## Sr$_{5}$BiAs$_{2}$ (I4/mcm), neutral V$_\text{Sr}$ (3-fold site), 32-atom cell
GGA-PBEsol results
density of electronic states g(E) within roughly 0.4 eV on either side of the Fermi level: 0.259 states/eV per atom

## CaY2HfAs4 (P2/m), neutral As vacancy (next to 2 Ca, 1 Hf and 3 Y), 32-atom cell, from the pure elements
r2SCAN+SOC results
remark: doubtful: it includes the strain energy of another functional's geometry
energy of formation: 3.09 eV

## MnS2, As substituting for S in a sheet, 1 in 24
r²SCAN results
remark: doubtful: the moment doesn't fit the electron count, so bands are partly filled on this k-mesh
total magnetization of the cell: 35.17 μ_B
maximum local spin moment: 3.179 μ_B

## Sc3RuPt2 (P-3m1), (10-10) surface, 15.8 Å film
HSE results
work function φ: 3.48 eV

## ordered Zr$_{0.5}$Ti$_{0.5}$Sb (P2$_{1}$), (100) facet, 11.0 Å film
MS-PBEl results
remark: doubtful: it includes the strain energy of another functional's geometry
surface energy: 1.21 J m-2

## Pb$_{3}$SeTe$_{2}$ (Pmmn), (010) facet, 12.7 Å film
GGA-PBEsol results
valence band maximum below the vacuum level: 4.51 eV

## YScCu (I4mm), (110) facet, 14.1 Å film
GGA-PBEsol results
work function φ: 3.10 eV

## Cs$_{2}$PdSb$_{2}$ (C2/c), Ir$_\text{Pd}$, 1 in 6
HSE results
calculated max. energy gap near E$_{F}$: 1.039 eV
calculated energy gap between occupied and unoccupied states: 1.039 eV
total magnetization of the cell: 1 μ_B
maximum local spin moment: 0.695 μ_B

## Cu$_{2}$PdSiTe$_{4}$ (I$\bar{4}$2m), neutral Cu$_\text{Si}$, 32-atom cell
HSE results
density of electronic states g(E) within roughly 0.4 eV on either side of the Fermi level: 0.429 states/eV per atom

## CaNi$_{2}$ (P6$_{3}$/mmc)
SevenNet-0 (machine-learned potential) results
volume: 15.5 Å3/atom

## HfNb2MoC4 (C2/m), (010) surface, 6.3 Å film
GGA-PBEsol results
surface energy: 3.21 J m-2

## Ruddlesden-Popper Ba$_{2}$ZrO$_{4}$ (I4/mmm), H$_\text{O}$ (next to 2 Zr), 1 in 20
LDA results
remark: doubtful: it includes the strain energy of another functional's geometry
substitution energy: 5.78 eV

## chalcopyrite AgGaSe$_{2}$
HSE results
lattice parameter a: 6.030 Å
c-axis lattice parameter: 11.06 Å
expt.: a = 5.985, c = 10.9 Å (chalcopyrite, 298 K)

## BaBi$_{2}$Al$_{2}$O$_{7}$ (R32), Cd$_\text{Al}$, 25% Cd
r2SCAN+SOC results
total magnetization of the cell: 0.995 μ_B
maximum local spin moment: 0.316 μ_B
maximum absolute local orbital moment: 0.002 μ_B

## LaCo3CuC (P6/mmm), N substituting for C, 1 in 6
GGA-PBEsol results
density of electronic states g(E) within roughly 0.4 eV on either side of the Fermi level: 0.833 states/eV per atom

## Ca$_{3}$Ga$_{4}$Si$_{2}$ (C2/m), (110) facet, 7.8 Å film
GGA-PBEsol results
work function φ: 4.02 eV

## 1T-VSe$_{2}$ (P$\bar{3}$m1)
rVV10 results
volume: 20.8 Å3/atom

## Ta$_{2}$Mo$_{3}$ (R$\bar{3}$m), (0001) facet, 4.6 Å film
HSE results
calculated band-gap energy: 0.00 eV

## NbAlF$_{5}$ (C2/m)
r²SCAN results
volume: 13.0 Å3/atom

## CsBiSTe (R3m), (11$\bar{2}$0) facet, 13.0 Å film
r²SCAN results
calculated direct band gap: 1.958 eV

## Y$_{2}$Ni$_{6}$B, (111) surface slab, about 9 Å thick (on the ordered crystal's own axes), with La for the outermost Y
HSE12 results
calculated band-gap energy: 0.00 eV

## V$_{3}$Ni (Pm$\bar{3}$n), Mo$_\text{V}$, 1 in 24
r²SCAN results
substitution energy: 0.36 eV

## Zr$_{2}$TiPd$_{5}$ (I4/mmm)
r2SCAN+D3(BJ) results
volume: 16.6 Å3/atom

## Sr2Zn2Sb2O (P63/mmc), neutral O vacancy, 42-atom cell, from the pure elements
r²SCAN results
energy of formation: 4.08 eV